DFT results

We ran r2SCAN on Ta at the Σ11 (113)[1-10] symmetric tilt grain boundary of fcc Cu (solute concentration at the boundary of 1 atom/0.85 nm²) (remark: not checked against measurements) and found that its E_seg^FS (substitutional site in bulk Cu → most stable site on either fracture surface, negative = bound) is -0.30 eV.